First-principles data

Compound, Symmetry, Case, Theory, Remark, Result
Ga7P2As2Sb3, "Cm, No. 8", "neutral gallium antisite on the antimony site (GaSb) (site 2 of 3), 28-atom cell, chemical potentials of the pure elements", HSE06, doubtful: it includes the strain energy of another functional's geometry, defect formation enthalpy ΔH_f 1.60 eV
NaLiSiH6, "P312, No. 149", "neutral lithium vacancy (VLi), 72-atom simulation cell", HSE06, -, theoretical largest E_g near the Fermi energy 2.904 eV; theoretical HOMO-LUMO energy gap ΔE_HL 0.000 eV; net magnetic moment of the simulation cell (spin only) 1 Bohr magnetons; max. atomic spin moment m_s 0.046 Bohr magnetons
Nb8Sn, I4/mmm, -, MACE-MPA-0 (machine-learned potential), -, elastic stiffness c44 28.19 GPa; ν_H 0.401; longitudinal wave speed c_L in a polycrystal 5.021 km s⁻¹; polycrystalline transverse sound velocity 2.042 km s⁻¹; Debye temperature (elastic) 259.5 K
RuPdAs (110) surface, "F-43m, No. 216", film 12.1 angstroms in thickness, HSEsol+SOC, -, theoretical band gap 0.00 eV
La6In2C, "Fm-3m, No. 225", "cadmium at the indium position (CdIn), on 1 of 8 sublattice sites", MACE-MPA-0 (machine-learned potential), -, substitution energy 0.71 eV
Sn3TeSe8, "R-3m, No. 166", "2D sheet, layer count 1", LDA, doubtful: it includes the strain energy of another functional's geometry, E_form -0.19 eV atom⁻¹
ZrTiPd (100) surface, "I4mm, No. 107", film 7.9 angstroms in thickness, EAM (force field), -, surface energy γ 1.65 J m-2
TaPt2, I4/mmm, "(110) surface, 7.2 Å film", PBEsol, -, electronic density of states near the Fermi level (within about 0.2 eV) 0.559 states/eV per atom
2H-SiC, P63mc, "O substituting for C, 1 in 18", HLE16, -, lowest photon energy hν with α ≥ 10 μm⁻¹ 1.274 eV; reflectance R at λ = 589 nm 18.38 %; refractive index at 589 nm 2.480; Im(ñ) at 589 nm 0.208; refractive index at 193 nm 3.928; Im(ñ) at 193 nm 1.386
Cd2SiGeP4, "I-4, No. 82", -, SevenNet-0 (machine-learned potential), -, polycrystalline transverse sound velocity 2.261 km s⁻¹; Debye temperature (elastic) 268.3 K
niobium(II) oxide, "Pm-3m, No. 221", "gallium at the niobium position (GaNb), on 1 of 12 sublattice sites", PBEsol+U, -, electronic density of states near the Fermi level (within about 0.4 eV) 0.361 states/eV per atom
Hg2NbF6 (10-10) surface, "P-31m, No. 162", film 8.7 angstroms in thickness, HSE06, -, electronic density of states near the Fermi level (within about 0.2 eV) 0.116 states/eV per atom
magnesium orthogermanate, "Fddd, No. 70", "neutral magnesium vacancy (VMg), 28-atom simulation cell", r2SCAN, -, net magnetic moment of the simulation cell (spin only) 2 Bohr magnetons; max. atomic spin moment m_s 0.295 Bohr magnetons
Na3FeF6, P21/c, "neutral H interstitial, 40-atom cell", r2SCAN, -, greatest distance moved by any host atom 0.433 Å
SrZn2, -, "(10-11)-oriented slab, ca. 14 Å thick", HISS, -, electronic density of states near the Fermi level (within about 0.2 eV) 0.709 states/eV per atom
rhombohedral molybdenum diboride, -, "manganese at the molybdenum position (MnMo), on 1 of 8 sublattice sites", HSE06, -, electronic density of states near the Fermi level (within about 0.4 eV) 0.229 states/eV per atom